{"compound": "NbW", "space_group": "Cmme", "method": "GGA-PBE", "lattice constant a [Å]": 3.226, "lattice constant b [Å]": 4.570, "lattice constant c [Å]": 9.201, "density [g/cm³]": 13.55, "mean distance to the nearest neighbour [Å]": 2.758, "shortest distance between two atoms [Å]": 2.719}
{"compound": "Ca3CdO4", "space_group": "Cmmm", "system": "P substituting for O (next to 5 Ca and 1 Cd), 1 in 16", "method": "r²SCAN", "lattice constant a [Å]": 6.873, "lattice constant b [Å]": 9.609, "lattice constant c [Å]": 3.472, "mean distance from the doped site to its 6 nearest neighbours [Å]": 2.614, "change in volume per atom [%]": 4.835}
{"compound": "cubic lutetium dihydride", "system": "neutral H vacancy defect (v_H), 24-site supercell, μ_H at the H-rich limit", "method": "optB88-vdW", "defect formation energy [eV]": 1.46}
{"compound": "rubidium nickel chloride", "space_group": "P63/mmc", "method": "optB88-vdW", "remark": "not the ground state", "theoretical band gap [eV]": 0.90}
{"compound": "Sc4Y2O9", "space_group": "R3", "system": "substitutional N on the O site (N_O) (site 3 of 5), 5.56% N doping", "method": "PBE0", "remark": "doubtful", "theoretical widest gap near the Fermi level [eV]": 3.462}
{"compound": "Zr2CN", "space_group": "R-3m", "method": "GGA-PBE", "lattice constant a [Å]": 3.292, "lattice constant c [Å]": 16.14}
{"compound": "molybdenum mononitride", "space_group": "P63/mmc", "system": "substitutional Bi on the Mo site (Bi_Mo) (site 2 of 2), sublattice concentration 1/16", "method": "PET-OMAD-S (machine-learned potential)", "substitution energy [eV]": 5.27}
{"compound": "NaScAg2P2", "space_group": "P-62m", "method": "GGA-PBE", "density [g/cm³]": 5.186, "mean distance to the nearest neighbour [Å]": 2.667, "lattice constant a [Å]": 6.784, "lattice constant c [Å]": 8.328, "mean distance from P to its 9 nearest neighbours [Å]": 2.788}